Calculated properties

- PdNiGeSi (P21): r²SCAN calculated band gap 0.00 eV
- Cs2PbGeI6 (Pmc21, orthorhombic): DFT-LDA (remark: doubtful) harmonic mean of the directional hole effective masses 0.798 m0
- C4Si (R-3m, rhombohedral), neutral C monovacancy (V_C) (site 4 of 4), C-rich environment, 70 atoms per supercell: r²SCAN+rVV10 ΔEf 4.08 eV
- thortveitite-type Mg2As2O7: r²SCAN ΔEf -2.05 eV per atom
- Ag6ZnSi (Pmm2): GGA-PBE unit-cell edge length a 2.935 Å, b 9.149 Å, cell length c 5.096 Å
- GaAlTe2 (gallium aluminum telluride) (P3m1, trigonal), 2D sheet, 2 layers thick: PBE+D3 electron affinity χ 3.86 eV
- NbTaO4 (niobium tantalum oxide) (Cm, monoclinic), 2D sheet, 1L: PBE+D3(BJ) cleavage energy 0.45 J m-2
- BiSbTe3 (Cm, monoclinic), 2D sheet, 1L: DFT-LDA (remark: doubtful: it includes the strain energy of another functional's geometry) ΔEf -0.10 eV per atom
- NbAs2 (niobium arsenide) (C2/m, monoclinic), (100) slab, d_slab = 12.1 Å: MACE-MPA-0 (machine-learned potential) surface energy per unit area 1.41 J m-2
- β-Ge3N4, (0001) slab, d_slab = 7.7 Å: GGA-PBEsol calculated band gap 0.84 eV
- SrCaHfGeO6 (F-43m): GGA-PBEsol atomic volume 12.0 A^3/atom
- Mg5ZnO6 (C2/m): rigid-ion Morse (force field) atomic volume 9.4 A^3/atom